Relaxed structures from a DFT study of interstitial H near the interface of GeO2 on Ge(111)

They can include metastable forms and reference structures, such as a clean host or a free molecule. Learned potentials proposed many of the starting structures, and made any amorphous part.

A periodic cell (Ge119H5O64, charge -1), relaxed in r2SCAN:
188
Lattice="12.0419 0 0 -2.007 10.4286 0 0.332 0.7601 27.855" pbc="T T T"
Ge 4.217 0.265 0.795
Ge 6.201 3.743 0.809
Ge 4.118 7.289 0.84
Ge 2.101 3.672 0.946
Ge 0.004 7.224 0.929
Ge 11.93 0.386 0.961
Ge 10.082 3.817 1.138
Ge 8.135 0.307 1.165
Ge 8.175 7.354 1.156
Ge 0.032 9.634 1.44
Ge 4.169 2.592 1.632
Ge 2.1 6.089 1.569
Ge 6.108 6.103 1.595
Ge 0.063 2.657 1.832
Ge 4.097 9.532 1.791
Ge 8.09 2.639 1.874
Ge 10.111 6.123 1.924
Ge 8.092 9.61 2.011
Ge 0.102 9.657 4.002
Ge 4.147 2.643 4.123
Ge 2.095 6.142 4.07
Ge 6.121 6.129 4.1
Ge 4.11 9.609 4.222
Ge 0.105 2.677 4.264
Ge 8.1 2.684 4.301
Ge 10.136 6.156 4.327
Ge 8.127 9.632 4.398
Ge 4.096 4.985 4.922
Ge 2.061 8.466 4.946
Ge 2.123 1.499 4.979
Ge 0.119 5.005 5.034
Ge 6.091 8.424 5.041
Ge 10.187 8.507 5.037
Ge 6.099 1.492 5.06
Ge 10.124 1.549 5.096
Ge 8.097 5.017 5.054
Ge 4.099 5.028 7.394
Ge 2.088 8.614 7.432
Ge 2.207 1.481 7.458
Ge 6.027 1.486 7.503
Ge 10.131 1.557 7.528
Ge 0.112 5.034 7.477
Ge 8.117 5.039 7.494
Ge 6.103 8.473 7.489
Ge 10.18 8.533 7.486
Ge 2.101 3.831 8.203
Ge 6.096 3.846 8.192
Ge 4.049 7.348 8.229
Ge 0.124 0.429 8.293
Ge 8.099 0.386 8.27
Ge 10.128 3.883 8.309
Ge 0.135 7.365 8.258
Ge 8.147 7.372 8.271
Ge 4.097 0.392 8.615
Ge 2.074 3.977 10.643
Ge 6.138 3.98 10.611
Ge 8.152 0.408 10.727
Ge 4.081 7.391 10.694
Ge 8.18 7.431 10.725
Ge 0.108 7.45 10.695
Ge 0.096 0.475 10.761
Ge 10.127 3.9 10.774
Ge 8.062 2.73 11.519
Ge 10.159 6.24 11.548
Ge 2.047 6.263 11.527
Ge 6.163 6.274 11.46
Ge 0.12 2.784 11.591
Ge 4.163 9.689 11.588
Ge 8.148 9.708 11.634
Ge 0.083 9.755 11.551
Ge 4.148 0.671 11.682
Ge 4.111 3.166 11.671
H 4.144 0.665 13.287
Ge 4.126 4.396 13.899
Ge 6.108 5.937 13.888
Ge 0.092 9.47 13.949
Ge 7.998 2.575 13.97
Ge 2.168 5.963 13.972
Ge 10.127 6.06 13.995
Ge 4.18 9.475 14.016
Ge 0.119 2.628 14.063
Ge 8.117 9.521 14.133
Ge 10.052 1.495 14.724
Ge 8.129 4.865 14.727
Ge 2.144 8.352 14.723
Ge 6.108 8.226 14.833
Ge 10.178 8.347 14.807
Ge 0.097 4.966 14.86
Ge 1.919 1.227 15.074
Ge 6.178 1.225 15.123
Ge 4.039 2.581 15.532
H 8.173 4.94 16.248
O 9.821 1.95 16.448
O 2.031 8.787 16.486
O 0.988 0.85 16.571
O 6.374 8.111 16.61
O 10.564 8.339 16.581
O 4.902 10.847 16.581
O 3.886 3.635 16.982
Ge 0.242 5.308 17.316
O 3.913 6.861 17.303
Ge -1.445 9.835 17.472
O 6.651 2.849 17.727
O 6.286 5.504 17.722
Ge 5.581 7.091 17.773
Ge 2.452 7.708 17.792
O 1.14 3.88 17.871
O 8.934 10.118 17.949
Ge 10.161 1.25 17.995
O 10.688 5.488 18.039
Ge 7.064 1.2 18.122
O 1.139 6.623 18.062
Ge 2.775 3.533 18.32
O 8.637 1.039 18.832
O 2.91 1.856 18.761
O 11.174 2.393 18.832
Ge 6.815 4.228 18.766
O -0.338 9.691 18.824
O 8.494 4.327 19.191
O 8.578 7.174 19.182
O 5.882 0.702 19.28
Ge 9.55 5.71 19.326
O 2.799 8.435 19.32
O 5.798 7.759 19.377
O 3.3 4.639 19.581
Ge 2.239 0.622 19.784
Ge 7.337 7.833 20.232
Ge 3.103 9.894 20.199
O 5.991 4.004 20.291
Ge 11.682 2.347 20.496
O 7.647 9.518 20.47
O 0.936 1.207 20.77
O 1.575 10.523 20.757
Ge 4.404 4.384 20.903
O 0.252 3.909 20.957
O 10.143 5.768 20.952
O 10.261 1.843 21.38
O 4.094 9.546 21.577
O 0.65 6.603 21.706
O 7.204 6.885 21.712
Ge -0.488 5.25 21.833
Ge 7.828 10.624 21.793
O 3.848 3.054 21.89
O 4.524 5.828 21.872
O 9.254 10.039 22.629
O 0.144 9.392 22.657
O 6.366 10.639 22.733
Ge 5.874 6.483 22.778
Ge 0.858 7.813 22.935
H 11.191 4.866 23.246
Ge 3.958 8.958 23.208
O 2.541 7.943 23.322
O 2.01 1.711 23.523
Ge 3.331 2.852 23.535
O 5.29 7.902 23.605
H 6.55 10.968 23.627
O 6.387 5.306 24.002
Ge 0.024 10.47 24.033
O 2.754 4.369 24.191
O -0.102 7.302 24.308
Ge 9.152 9.787 24.333
O 4.035 10.214 24.432
O 8.633 8.143 24.484
O 4.638 2.277 24.555
O -1.347 10.129 25.037
O 7.984 10.921 24.964
O 1.33 10.189 25.164
Ge 2.807 11.114 25.294
O 9.914 3.156 25.716
Ge 6.183 5.428 25.75
Ge 2.924 5.013 25.806
O 9.275 5.836 25.815
Ge 0.433 6.723 25.845
O 2.169 6.582 25.926
O -0.118 5.074 25.998
Ge 8.453 7.35 26.01
O 4.532 5.461 26.255
O 6.763 6.998 26.267
Ge 10.104 1.541 26.356
Ge 10.312 4.634 26.582
O 6.886 4.273 26.88
O 5.197 0.912 26.961
O -0.119 7.835 27.048
O 11.662 1.441 27.142
O 2.369 3.934 27.054
O 8.684 1.062 27.244
H 4.44 8.206 27.177
O 8.89 8.458 27.272

A periodic cell (Ge119H5O64, charge +1), relaxed in HSE06:
188
Lattice="12.0419 0 0 -2.007 10.4286 0 0.332 0.7601 27.855" pbc="T T T"
Ge 4.199 0.193 0.791
Ge 6.184 3.677 0.823
Ge 2.09 3.616 0.934
Ge 4.108 7.215 0.867
Ge 11.909 0.289 0.982
Ge -0.012 7.149 0.983
Ge 10.094 3.748 1.133
Ge 8.138 0.232 1.178
Ge 8.175 7.263 1.218
Ge 0.019 9.553 1.488
Ge 4.15 2.515 1.624
Ge 2.092 6.014 1.594
Ge 6.095 6.024 1.62
Ge 0.064 2.57 1.821
Ge 4.087 9.462 1.795
Ge 8.093 2.57 1.86
Ge 10.108 6.025 1.986
Ge 8.08 9.52 2.056
Ge 4.124 2.531 4.115
Ge 2.083 6.015 4.086
Ge 6.101 6.013 4.117
Ge 0.069 9.529 4.057
Ge 4.094 9.5 4.238
Ge 0.091 2.559 4.257
Ge 8.094 2.583 4.293
Ge 10.121 6.018 4.394
Ge 8.109 9.509 4.444
Ge 4.082 4.858 4.933
Ge 2.107 1.388 4.987
Ge 6.089 1.394 5.042
Ge 2.049 8.331 4.951
Ge 10.109 1.436 5.093
Ge 0.125 4.87 5.065
Ge 8.056 4.896 5.098
Ge 6.066 8.296 5.065
Ge 10.158 8.362 5.108
Ge 4.08 4.86 7.403
Ge 2.068 8.329 7.436
Ge 2.102 1.394 7.464
Ge 6.101 1.41 7.489
Ge 10.111 1.436 7.519
Ge 0.12 4.864 7.507
Ge 8.063 4.896 7.546
Ge 6.074 8.317 7.515
Ge 10.135 8.352 7.572
Ge 2.094 10.65 8.246
Ge 8.105 0.228 8.271
Ge 12.112 0.267 8.303
Ge 2.118 3.708 8.328
Ge 6.04 3.726 8.322
Ge 10.105 3.763 8.288
Ge 4.055 7.146 8.291
Ge 0.098 7.165 8.342
Ge 8.077 7.205 8.384
Ge 10.099 3.775 10.722
Ge 2.123 10.638 10.682
Ge 6.119 10.667 10.714
Ge 10.103 10.707 10.749
Ge 2.143 3.711 10.808
Ge 6.018 3.711 10.786
Ge 0.103 7.146 10.796
Ge 4.072 7.143 10.764
Ge 8.057 7.2 10.87
Ge 8.071 2.583 11.429
Ge 0.091 9.511 11.413
Ge 0.066 2.628 11.512
Ge 4.122 9.47 11.484
Ge 10.095 6.063 11.625
Ge 8.102 9.548 11.637
Ge 4.08 2.444 11.672
Ge 2.106 6.018 11.732
Ge 6.015 5.998 11.722
Ge 8.081 2.651 13.83
Ge 0.057 9.581 13.805
Ge 0.046 2.72 13.942
Ge 4.17 9.481 13.913
Ge 10.051 6.087 14.082
Ge 8.143 9.625 14.119
Ge 4.075 2.333 14.183
Ge 1.946 6.189 14.247
H 4.109 3.891 14.337
Ge 6.062 6.037 14.255
Ge 6.262 1.317 14.741
Ge 10.069 1.594 14.681
Ge 2.059 8.598 14.738
Ge 1.864 1.362 14.758
Ge 10.186 8.441 14.763
Ge 8.096 4.848 14.851
Ge 6.171 8.395 14.876
Ge -0.045 4.94 14.981
Ge 3.915 5.503 15.603
O 6.879 0.788 16.331
H 8.283 4.656 16.349
O 1.268 1.087 16.423
O 9.933 2.173 16.363
O 10.614 8.609 16.499
O 2.167 9.052 16.494
O 3.615 4.177 16.732
O 6.358 8.342 16.679
O 3.99 6.97 17.123
O 1.322 6.588 17.323
Ge -1.315 10.13 17.335
Ge 0.176 5.249 17.427
O 6.244 5.559 17.642
Ge 2.443 7.822 17.68
Ge 5.674 7.196 17.777
Ge 10.167 1.502 17.939
O 9.103 10.464 17.889
Ge 6.987 1.263 17.987
O 6.291 2.858 18.057
Ge 2.88 3.826 18.282
O 1.162 4.052 18.262
O 10.905 5.894 18.381
O 8.597 1.214 18.63
O 3.197 2.15 18.589
O -0.148 9.968 18.619
O 11.048 2.705 18.831
Ge 6.819 4.339 18.775
O 8.548 4.417 18.835
O 4.07 10.515 18.852
O 8.503 7.186 19.286
O 2.618 8.265 19.33
Ge 9.518 5.759 19.409
O 5.758 7.717 19.419
O 3.579 4.852 19.511
Ge 2.446 0.899 19.554
Ge 3.128 9.777 20.087
Ge 7.285 7.923 20.304
Ge 11.755 2.511 20.422
O 6.195 4.417 20.397
O 7.544 9.628 20.362
O 1.105 1.472 20.482
O 1.737 10.717 20.535
Ge 4.538 4.589 20.942
O 0.238 4.016 21.09
O 9.915 5.548 21.072
O 10.416 1.849 21.314
O 4.059 9.495 21.508
O 0.386 6.727 21.699
Ge 7.817 10.695 21.711
O 7.18 7.119 21.844
O 3.987 3.222 21.866
Ge -0.624 5.293 21.932
O 4.532 5.998 21.944
O 0.175 9.513 22.575
O 9.127 9.923 22.562
O 6.339 10.856 22.601
Ge 5.862 6.631 22.883
Ge 0.765 7.903 22.914
O 2.465 7.969 23.235
Ge 3.864 9.002 23.175
O 2.079 1.82 23.349
H 11.124 4.952 23.369
H 8.522 0.699 23.512
Ge 3.382 2.966 23.482
O 5.217 8.029 23.683
Ge 0.007 10.608 23.927
O 6.368 5.411 24.051
O 2.766 4.443 24.175
O -0.132 7.459 24.344
Ge 9.117 9.785 24.28
O 3.917 10.321 24.315
O 4.615 2.375 24.576
O 8.733 8.126 24.556
O -1.398 10.314 24.879
O 7.938 10.882 24.948
O 1.251 10.321 25.114
Ge 4.754 0.765 25.268
O 9.962 3.1 25.752
Ge 2.909 5.063 25.797
Ge 6.16 5.466 25.798
Ge 0.409 6.772 25.832
O -0.161 5.128 25.916
O 9.197 5.763 25.889
O 2.136 6.619 25.904
Ge 8.474 7.326 26.06
O 4.505 5.513 26.274
O 6.776 7.017 26.317
Ge 10.104 1.471 26.357
Ge 10.329 4.605 26.569
O 5.131 0.88 26.948
O 6.816 4.262 26.894
O 2.339 3.979 27.032
O -0.133 7.795 27.11
O 11.64 1.298 27.169
H 4.425 8.131 27.205
O 8.698 1.006 27.268
O 8.931 8.368 27.358

A periodic cell (Ge119H5O64, charge +1), relaxed in HSE06:
188
Lattice="12.0419 0 0 -2.007 10.4286 0 0.332 0.7601 27.855" pbc="T T T"
Ge 4.209 0.205 0.802
Ge 6.194 3.683 0.826
Ge 2.099 3.622 0.943
Ge 4.117 7.221 0.859
Ge 11.92 0.303 0.98
Ge -0.003 7.16 0.976
Ge 10.101 3.756 1.129
Ge 8.146 0.241 1.174
Ge 8.183 7.276 1.208
Ge 0.028 9.564 1.48
Ge 4.159 2.526 1.633
Ge 2.1 6.022 1.586
Ge 6.105 6.033 1.614
Ge 0.07 2.58 1.826
Ge 4.097 9.468 1.791
Ge 8.103 2.577 1.862
Ge 10.115 6.035 1.974
Ge 8.089 9.531 2.049
Ge 0.078 9.537 4.045
Ge 4.135 2.538 4.121
Ge 2.091 6.02 4.078
Ge 6.112 6.021 4.112
Ge 4.107 9.502 4.231
Ge 0.097 2.567 4.259
Ge 8.106 2.589 4.293
Ge 10.131 6.032 4.378
Ge 8.118 9.518 4.436
Ge 4.093 4.868 4.93
Ge 2.058 8.336 4.936
Ge 2.114 1.392 4.982
Ge 6.101 1.395 5.036
Ge 10.119 1.44 5.097
Ge 0.128 4.88 5.055
Ge 8.071 4.905 5.084
Ge 6.079 8.303 5.06
Ge 10.168 8.375 5.094
Ge 4.092 4.873 7.4
Ge 2.075 8.32 7.415
Ge 2.105 1.391 7.459
Ge 6.117 1.404 7.481
Ge 10.122 1.437 7.525
Ge 0.114 4.878 7.495
Ge 8.092 4.908 7.528
Ge 6.088 8.32 7.508
Ge 10.144 8.362 7.553
Ge 2.102 10.641 8.22
Ge 8.118 0.226 8.277
Ge 12.12 0.266 8.315
Ge 2.116 3.715 8.29
Ge 6.067 3.731 8.278
Ge 10.115 3.761 8.302
Ge 0.1 7.177 8.333
Ge 4.067 7.16 8.289
Ge 8.096 7.214 8.371
Ge 6.112 3.767 10.736
Ge 10.111 3.78 10.742
Ge 2.129 10.582 10.66
Ge 6.134 10.662 10.72
Ge 2.073 3.769 10.768
Ge 0.097 7.168 10.782
Ge 4.081 7.152 10.759
Ge 8.083 7.211 10.849
Ge 10.105 10.707 10.764
Ge 4.094 2.503 11.328
Ge 0.063 2.615 11.548
Ge 8.094 2.565 11.465
Ge 0.083 9.518 11.459
Ge 4.144 9.474 11.519
Ge 10.106 6.071 11.636
Ge 6.049 6.031 11.703
Ge 2.093 6.056 11.716
Ge 8.11 9.542 11.66
H 4.127 2.255 13.004
Ge 8.087 2.628 13.871
Ge 0.108 9.506 13.86
Ge 0.065 2.683 13.982
Ge 4.168 9.452 13.955
Ge 10.075 6.067 14.092
Ge 8.124 9.562 14.146
Ge 6.045 5.969 14.213
Ge 2.01 6.094 14.222
Ge 10.074 1.536 14.71
Ge 4.082 2.431 14.736
Ge 1.856 1.283 14.837
Ge 8.101 4.847 14.838
Ge 10.187 8.414 14.795
Ge 2.106 8.508 14.809
Ge 6.299 1.271 14.852
Ge 6.147 8.317 14.917
Ge -0.017 4.927 14.985
Ge 3.95 4.836 15.079
H 8.255 4.681 16.344
O 6.995 0.73 16.394
O 1.127 1.029 16.438
O 9.926 2.104 16.39
O 10.579 8.562 16.539
O 2.166 9.081 16.515
O 6.378 8.261 16.693
O 3.706 4.199 16.752
O 3.946 7.098 17.331
Ge 0.198 5.325 17.418
O 1.218 6.741 17.355
Ge -1.358 10.069 17.401
O 6.231 5.57 17.691
Ge 5.606 7.194 17.839
Ge 2.437 7.881 17.765
Ge 7.021 1.249 18.047
Ge 10.178 1.474 17.982
O 6.315 2.842 18.031
O 9.069 10.406 17.971
O 1.191 4.123 18.222
Ge 2.901 3.86 18.256
O 10.864 5.856 18.338
O 3.138 2.156 18.512
O -0.15 9.971 18.65
O 8.619 1.237 18.716
O 11.096 2.686 18.823
Ge 6.803 4.331 18.781
O 8.533 4.408 18.863
O 4.07 10.513 18.889
O 8.553 7.206 19.311
Ge 9.515 5.748 19.412
O 2.452 8.373 19.422
O 3.573 4.832 19.539
O 5.795 7.733 19.474
Ge 2.437 0.934 19.552
Ge 3.093 9.837 20.14
Ge 7.324 7.926 20.324
Ge 11.764 2.524 20.433
O 6.188 4.342 20.411
O 7.582 9.631 20.398
O 1.109 1.484 20.508
O 1.748 10.855 20.561
Ge 4.543 4.568 20.958
O 0.264 4.03 21.083
O 9.937 5.537 21.07
O 10.418 1.875 21.323
O 4.033 9.562 21.557
O 0.406 6.735 21.699
Ge 7.842 10.713 21.729
O 3.971 3.215 21.89
Ge -0.602 5.3 21.929
O 4.558 5.985 21.949
O 7.222 7.105 21.863
O 0.224 9.521 22.591
O 9.172 9.968 22.579
O 6.368 10.859 22.628
Ge 5.888 6.627 22.88
Ge 0.796 7.902 22.917
Ge 3.881 9.004 23.203
O 2.491 7.955 23.266
O 2.068 1.819 23.404
H 11.15 4.957 23.366
H 8.553 0.707 23.536
Ge 3.379 2.959 23.504
O 5.243 8.028 23.678
Ge 0.026 10.598 23.956
O 6.38 5.41 24.063
O 2.772 4.443 24.196
O -0.112 7.454 24.343
Ge 9.137 9.791 24.29
O 3.944 10.299 24.372
O 8.715 8.137 24.55
O 4.626 2.369 24.584
O -1.371 10.27 24.912
O 7.963 10.894 24.957
O 1.27 10.318 25.146
Ge 4.772 0.765 25.287
O 9.966 3.116 25.75
Ge 2.92 5.063 25.813
Ge 6.169 5.466 25.804
Ge 0.424 6.778 25.835
O -0.146 5.134 25.93
O 9.21 5.781 25.889
O 2.151 6.62 25.935
Ge 8.473 7.338 26.056
O 4.517 5.505 26.298
O 6.782 7.015 26.335
Ge 10.116 1.49 26.357
Ge 10.337 4.619 26.567
O 6.832 4.263 26.903
O 5.147 0.907 26.967
O 2.348 3.976 27.047
O -0.126 7.805 27.108
O 11.653 1.329 27.171
H 4.435 8.137 27.198
O 8.709 1.023 27.267
O 8.933 8.387 27.351

A periodic cell (Ge119H5O64, net moment 1 μB), relaxed in HSE06:
188
Lattice="12.0419 0 0 -2.007 10.4286 0 0.332 0.7601 27.855" pbc="T T T"
Ge 4.219 0.228 0.808
Ge 6.208 3.706 0.801
Ge 2.113 3.637 0.947
Ge 4.131 7.245 0.852
Ge 11.936 0.336 0.974
Ge 0.016 7.183 0.958
Ge 10.1 3.776 1.13
Ge 8.15 0.272 1.171
Ge 8.192 7.299 1.181
Ge 0.041 9.593 1.461
Ge 4.179 2.554 1.634
Ge 2.115 6.043 1.579
Ge 6.118 6.056 1.606
Ge 0.076 2.613 1.827
Ge 4.11 9.493 1.786
Ge 8.105 2.605 1.865
Ge 10.127 6.067 1.954
Ge 8.1 9.56 2.021
Ge 0.102 9.598 4.012
Ge 4.158 2.597 4.12
Ge 2.108 6.067 4.071
Ge 6.131 6.072 4.108
Ge 4.127 9.556 4.218
Ge 0.109 2.624 4.256
Ge 8.12 2.644 4.289
Ge 10.149 6.09 4.359
Ge 8.134 9.576 4.406
Ge 4.111 4.926 4.937
Ge 2.076 8.393 4.905
Ge 6.12 1.448 5.03
Ge 2.131 1.452 4.965
Ge 6.1 8.366 5.042
Ge 10.192 8.447 5.045
Ge 10.133 1.495 5.089
Ge 0.139 4.939 5.056
Ge 8.095 4.961 5.08
Ge 2.126 1.475 7.437
Ge 4.112 4.951 7.409
Ge 2.099 8.405 7.374
Ge 6.134 1.48 7.468
Ge 10.138 1.509 7.518
Ge 0.127 4.952 7.501
Ge 8.115 4.979 7.522
Ge 6.113 8.411 7.486
Ge 10.179 8.467 7.49
Ge 4.123 0.287 8.192
Ge 8.132 0.314 8.286
Ge 0.103 0.357 8.308
Ge 2.128 3.792 8.296
Ge 6.093 3.803 8.278
Ge 10.13 3.824 8.32
Ge 0.116 7.278 8.277
Ge 4.089 7.258 8.259
Ge 8.147 7.315 8.289
Ge 4.148 0.312 10.613
Ge 8.148 0.342 10.739
Ge 6.109 3.843 10.725
Ge 0.112 7.312 10.711
Ge 4.112 7.28 10.722
Ge 8.156 7.35 10.738
Ge 12.139 0.396 10.767
Ge 2.115 3.847 10.764
Ge 10.121 3.843 10.774
Ge 0.122 9.65 11.446
Ge 4.113 2.613 11.452
Ge 8.079 2.663 11.538
Ge 6.148 6.17 11.521
Ge 10.145 6.172 11.542
Ge 4.123 9.604 11.506
Ge 0.1 2.719 11.598
Ge 2.089 6.177 11.588
Ge 8.137 9.649 11.637
H 4.139 2.325 12.981
Ge 0.159 9.675 13.86
Ge 8.021 2.702 13.98
Ge 6.16 6.146 13.969
Ge 10.142 6.179 13.981
Ge 4.118 9.656 13.954
Ge 0.108 2.768 14.062
Ge 4.125 4.818 14.142
Ge 2.113 6.177 14.054
Ge 8.141 9.663 14.132
Ge 10.072 1.635 14.729
Ge 2.119 8.546 14.749
Ge 10.23 8.506 14.716
Ge 8.154 5.001 14.757
Ge 6.103 8.451 14.827
Ge 0.081 5.095 14.889
Ge 1.931 1.411 15.011
Ge 6.161 1.415 15.077
Ge 4.029 2.779 15.51
H 8.251 5.001 16.275
O 9.857 2.058 16.447
O 6.807 0.542 16.524
O 1.092 0.935 16.519
O 10.642 8.476 16.47
O 2.048 8.924 16.507
O 6.269 8.272 16.601
O 3.871 3.668 17.052
Ge 0.215 5.41 17.337
O 3.881 6.937 17.31
Ge -1.403 9.94 17.409
O 6.289 5.606 17.646
O 6.657 2.932 17.693
Ge 5.553 7.176 17.745
Ge 2.441 7.812 17.793
O 8.963 10.205 17.833
O 1.116 3.988 17.865
Ge 10.156 1.309 17.976
O 1.112 6.746 18.016
Ge 7.027 1.276 18.082
O 10.674 5.6 18.058
Ge 2.724 3.601 18.359
O 8.611 1.058 18.74
Ge 6.793 4.327 18.706
O 2.817 1.936 18.804
O -0.361 9.773 18.796
O 11.152 2.411 18.873
O 8.462 4.432 19.145
O 8.585 7.264 19.217
O 5.877 0.768 19.261
Ge 9.53 5.79 19.342
O 2.798 8.528 19.316
O 5.792 7.78 19.361
O 3.24 4.684 19.633
Ge 2.196 0.67 19.803
O 5.955 4.106 20.212
Ge 7.313 7.894 20.235
Ge 3.09 9.982 20.201
Ge 11.644 2.362 20.539
O 7.558 9.588 20.466
O 1.555 10.591 20.742
O 0.881 1.207 20.793
Ge 4.398 4.441 20.904
O 0.214 3.915 21.006
O 10.123 5.78 20.959
O 10.223 1.866 21.413
O 4.055 9.635 21.591
O 0.625 6.612 21.727
O 7.189 6.945 21.707
Ge 7.764 10.658 21.812
O 3.928 3.098 21.908
Ge -0.52 5.271 21.855
O 4.534 5.866 21.882
O 9.17 10.006 22.617
O 0.15 9.398 22.653
Ge 5.878 6.524 22.782
O 6.322 10.708 22.771
Ge 0.863 7.827 22.938
Ge 3.951 8.994 23.202
H 11.144 4.903 23.267
O 2.545 7.97 23.298
O 2.058 1.728 23.477
Ge 3.37 2.87 23.53
O 5.291 7.95 23.581
H 6.532 10.979 23.675
O 6.388 5.35 24.007
Ge 0.033 10.5 24.004
O 2.774 4.364 24.206
O -0.072 7.332 24.33
Ge 9.15 9.771 24.319
O 8.707 8.116 24.517
O 4.017 10.214 24.454
O 4.649 2.284 24.57
O -1.357 10.191 24.98
O 7.974 10.866 24.995
O 1.317 10.222 25.15
Ge 4.806 0.695 25.301
O 9.971 3.118 25.726
Ge 2.94 5.013 25.81
Ge 6.19 5.434 25.751
O 9.255 5.784 25.852
O 2.182 6.574 25.937
Ge 0.454 6.729 25.852
O -0.111 5.089 25.993
Ge 8.48 7.319 26.026
O 4.544 5.461 26.256
O 6.788 6.989 26.279
Ge 10.123 1.504 26.362
Ge 10.34 4.607 26.571
O 6.868 4.265 26.879
O 5.16 0.901 26.975
O 2.385 3.941 27.06
O -0.088 7.809 27.083
O 11.667 1.374 27.165
H 4.45 8.158 27.189
O 8.705 1.063 27.263
O 8.926 8.385 27.312

A periodic cell (Ge119H5O64, net moment 1 μB), relaxed in HSE06:
188
Lattice="12.0419 0 0 -2.007 10.4286 0 0.332 0.7601 27.855" pbc="T T T"
Ge 4.219 0.223 0.804
Ge 6.207 3.704 0.801
Ge 2.111 3.632 0.942
Ge 4.13 7.243 0.851
Ge 11.934 0.336 0.969
Ge 0.013 7.179 0.956
Ge 10.096 3.774 1.129
Ge 8.147 0.27 1.166
Ge 8.191 7.296 1.183
Ge 0.038 9.591 1.452
Ge 4.178 2.551 1.63
Ge 2.113 6.038 1.573
Ge 6.117 6.054 1.605
Ge 0.073 2.612 1.824
Ge 4.108 9.492 1.784
Ge 8.102 2.603 1.865
Ge 10.126 6.064 1.958
Ge 8.097 9.56 2.015
Ge 0.1 9.601 4.001
Ge 4.157 2.598 4.116
Ge 2.105 6.065 4.064
Ge 6.13 6.075 4.108
Ge 4.126 9.559 4.215
Ge 0.108 2.627 4.253
Ge 8.118 2.647 4.29
Ge 10.146 6.09 4.365
Ge 8.131 9.581 4.398
Ge 4.108 4.929 4.933
Ge 2.073 8.393 4.891
Ge 2.129 1.454 4.958
Ge 6.118 1.45 5.03
Ge 6.098 8.37 5.037
Ge 10.19 8.453 5.034
Ge 10.131 1.498 5.086
Ge 0.14 4.94 5.062
Ge 8.09 4.962 5.088
Ge 2.126 1.475 7.431
Ge 4.109 4.965 7.404
Ge 2.097 8.407 7.359
Ge 6.129 1.482 7.468
Ge 10.137 1.515 7.514
Ge 0.131 4.951 7.511
Ge 8.105 4.98 7.535
Ge 6.113 8.421 7.479
Ge 10.177 8.477 7.474
Ge 4.121 0.29 8.189
Ge 8.132 0.323 8.284
Ge 0.103 0.364 8.307
Ge 2.141 3.787 8.295
Ge 6.073 3.802 8.285
Ge 10.126 3.827 8.322
Ge 0.111 7.289 8.262
Ge 4.088 7.275 8.252
Ge 8.15 7.326 8.279
Ge 4.153 0.318 10.608
Ge 8.151 0.361 10.737
Ge 6.122 3.891 10.727
Ge 4.109 7.303 10.711
Ge 0.078 7.366 10.69
Ge 8.182 7.405 10.725
Ge 0.1 0.436 10.767
Ge 2.088 3.899 10.758
Ge 10.112 3.85 10.774
Ge 8.075 2.675 11.55
Ge 2.043 6.235 11.534
Ge 6.191 6.226 11.482
Ge 10.142 6.185 11.534
Ge 4.131 9.626 11.506
Ge 0.12 9.693 11.451
Ge 0.098 2.748 11.609
Ge 8.149 9.686 11.638
Ge 4.111 3.332 12.003
H 4.14 1.905 12.634
Ge 6.15 6.113 13.924
Ge 0.169 9.65 13.864
Ge 8.017 2.686 13.992
Ge 2.12 6.13 13.991
Ge 10.145 6.166 13.973
Ge 4.121 9.645 13.951
Ge 0.115 2.743 14.072
Ge 4.128 4.713 14.07
Ge 8.135 9.639 14.131
Ge 10.071 1.611 14.733
Ge 8.149 4.993 14.743
Ge 2.136 8.495 14.724
Ge 10.232 8.49 14.713
Ge 6.093 8.411 14.81
Ge 0.088 5.078 14.877
Ge 1.948 1.387 15.03
Ge 6.155 1.394 15.095
Ge 4.038 2.772 15.554
H 8.233 5.017 16.262
O 6.811 0.517 16.534
O 1.081 0.911 16.521
O 9.857 2.039 16.451
O 10.638 8.454 16.468
O 2.053 8.877 16.481
O 6.266 8.247 16.585
O 3.896 3.65 17.097
Ge 0.22 5.4 17.327
O 3.886 6.903 17.306
Ge -1.411 9.915 17.411
O 6.3 5.588 17.637
O 6.675 2.916 17.685
Ge 5.558 7.155 17.737
O 1.122 3.973 17.843
Ge 2.448 7.786 17.782
O 8.955 10.181 17.833
Ge 10.158 1.29 17.978
O 10.676 5.577 18.047
O 1.116 6.728 18.027
Ge 7.032 1.26 18.088
Ge 2.718 3.584 18.375
O 8.615 1.043 18.749
Ge 6.797 4.311 18.7
O 2.795 1.914 18.806
O -0.371 9.747 18.8
O 11.164 2.385 18.872
O 8.463 4.42 19.153
O 8.593 7.251 19.211
O 5.875 0.769 19.268
Ge 9.536 5.776 19.334
O 2.815 8.522 19.292
O 5.799 7.763 19.351
O 3.216 4.663 19.657
Ge 2.186 0.644 19.807
O 5.947 4.09 20.199
Ge 7.317 7.878 20.228
Ge 3.091 9.969 20.194
Ge 11.644 2.342 20.541
O 7.558 9.571 20.466
O 1.552 10.565 20.737
O 0.877 1.184 20.804
Ge 4.398 4.425 20.907
O 10.134 5.772 20.95
O 0.216 3.896 21.004
O 10.219 1.852 21.411
O 4.054 9.615 21.582
O 0.632 6.597 21.728
O 7.192 6.929 21.7
Ge -0.514 5.256 21.85
Ge 7.761 10.643 21.81
O 3.945 3.08 21.915
O 4.539 5.853 21.882
O 9.168 9.995 22.615
O 0.15 9.385 22.654
Ge 5.883 6.513 22.778
O 6.318 10.693 22.767
Ge 0.864 7.813 22.938
Ge 3.953 8.982 23.196
H 11.144 4.89 23.261
O 2.546 7.959 23.299
O 2.063 1.716 23.476
Ge 3.374 2.858 23.533
O 5.294 7.94 23.575
H 6.526 10.969 23.67
O 6.395 5.343 24.006
Ge 0.034 10.488 24.003
O 2.775 4.355 24.203
O -0.073 7.318 24.328
Ge 9.15 9.766 24.317
O 4.017 10.206 24.446
O 8.703 8.112 24.518
O 4.649 2.275 24.579
O -1.357 10.183 24.979
O 7.974 10.864 24.99
O 1.318 10.209 25.151
Ge 2.801 11.11 25.301
O 9.965 3.115 25.723
Ge 6.192 5.429 25.749
Ge 2.942 5.005 25.806
O 9.258 5.781 25.848
O 2.18 6.564 25.936
Ge 0.453 6.718 25.852
O -0.111 5.079 25.997
Ge 8.479 7.315 26.027
O 4.544 5.458 26.25
O 6.788 6.984 26.28
Ge 10.12 1.501 26.357
Ge 10.337 4.602 26.571
O 6.869 4.261 26.879
O 5.165 0.883 26.974
O 2.389 3.931 27.055
O -0.092 7.799 27.081
O 11.663 1.372 27.16
H 4.451 8.156 27.188
O 8.701 1.061 27.258
O 8.928 8.379 27.314
